Within PBE0-D3(BJ)//ωB97X-D3(BJ), gaseous RhOCl (name: chlorooxorhodium) (remark: the singlet is spin-contaminated, so the true gap is probably about twice this) is found to have a singlet–triplet splitting ΔEST (singlet minus triplet, no ZPE) of 0.23 eV.
gaseous Zr(MeCp)2 (name: bis(methylcyclopentadienyl)zirconium) was studied in ωB97M-V//ωB97X-D3(BJ) (remark: the singlet is spin-contaminated, so the true gap is probably about twice this), where its singlet–triplet splitting ΔEST (singlet minus triplet, no ZPE) equals 0.13 eV.
gaseous MoBr(CO)3⁺ (triplet, cation of: bromotricarbonylmolybdenum) was studied in ωB97M-V//ωB97X-D3(BJ) (remark: the singlet is spin-contaminated, so the true gap is probably about twice this), where its singlet–triplet splitting ΔEST (singlet minus triplet, no ZPE) equals 0.23 eV.
gaseous Ni(O2CH)⁺ (triplet, cation of: (formato)nickel) was studied in ωB97M-V//ωB97X-D3(BJ) (remark: the singlet is spin-contaminated, so the true gap may differ much), where its singlet–triplet splitting ΔEST (singlet minus triplet, no ZPE) equals 0.31 eV.
gaseous MoCl3(NEtMe) (name: trichloro(ethylmethylamido)molybdenum) was studied in ωB97M-V//ωB97X-D3(BJ) (remark: the singlet is spin-contaminated, so the true gap is probably about twice this), where its singlet–triplet splitting ΔEST (singlet minus triplet, no ZPE) equals 0.28 eV.
Within B2GP-PLYP-D3(BJ)//ωB97X-D3(BJ), gaseous NiF(acac) (name: (acetylacetonato)fluoronickel) (remark: the singlet is spin-contaminated, so the true gap may differ much) is found to have a singlet–triplet splitting ΔEST (singlet minus triplet, no ZPE) of 0.53 eV.
gaseous Zr(NMe2)⁻ (triplet, anion of: (dimethylamido)zirconium) was studied in B2GP-PLYP-D3(BJ)//ωB97X-D3(BJ) (remark: the singlet is spin-contaminated, so the true gap is probably about twice this; spin-contaminated), where its singlet–triplet splitting ΔEST (singlet minus triplet, no ZPE) equals 0.25 eV.
gaseous Sn(NH2)⁻ (triplet, anion of: amidotin) was studied in r2SCAN-D4//ωB97X-D3(BJ) (remark: the singlet is spin-contaminated, so the true gap is probably about twice this), where its singlet–triplet splitting ΔEST (singlet minus triplet, no ZPE) equals 0.17 eV.
gaseous SbI2⁻ (triplet, anion of: antimony diiodide) was studied in ωB97M-V//ωB97X-D3(BJ) (remark: a ground state's spin is unsure), where its singlet–triplet splitting ΔEST (singlet minus triplet, no ZPE) equals -0.04 eV.
gaseous ZrClBr (name: bromochlorozirconium) was studied in r2SCAN-D4//ωB97X-D3(BJ) (remark: the singlet is spin-contaminated, so the true gap is probably about twice this), where its singlet–triplet splitting ΔEST (singlet minus triplet, no ZPE) equals 0.17 eV.
gaseous RhO(OH) (name: hydroxooxorhodium) was studied in r2SCAN-D4//ωB97X-D3(BJ) (remark: the singlet is spin-contaminated, so the true gap is probably about twice this), where its singlet–triplet splitting ΔEST (singlet minus triplet, no ZPE) equals 0.13 eV.
gaseous Ni(NH2)⁺ (triplet, cation of: amidonickel) was studied in PBE0-D3(BJ)//ωB97X-D3(BJ) (remark: the singlet is spin-contaminated, so the true gap is probably about twice this), where its singlet–triplet splitting ΔEST (singlet minus triplet, no ZPE) equals 0.26 eV.
gaseous Fe(CO)3(CNMe) (name: tricarbonyl(methyl isocyanide)iron) was studied in B2GP-PLYP-D3(BJ)//ωB97X-D3(BJ) (remark: a ground state's spin is unsure; spin-contaminated), where its singlet–triplet splitting ΔEST (singlet minus triplet, no ZPE) equals -1.66 eV.
Within r2SCAN-D4//ωB97X-D3(BJ), gaseous HfH⁻ (triplet, anion of: hafnium monohydride) (remark: the singlet is spin-contaminated, so the true gap is probably about twice this) is found to have a singlet–triplet splitting ΔEST (singlet minus triplet, no ZPE) of 0.14 eV.
Within PBE0-D3(BJ)//ωB97X-D3(BJ), gaseous MoFCl2⁺ (triplet, cation of: dichlorofluoromolybdenum) (remark: the singlet is spin-contaminated, so the true gap is probably about twice this) is found to have a singlet–triplet splitting ΔEST (singlet minus triplet, no ZPE) of 0.28 eV.
Within B2GP-PLYP-D3(BJ)//ωB97X-D3(BJ), gaseous Nb(OMe)2⁺ (triplet, cation of: dimethoxoniobium) (remark: the singlet is spin-contaminated, so the true gap is probably about twice this) is found to have a singlet–triplet splitting ΔEST (singlet minus triplet, no ZPE) of 0.24 eV.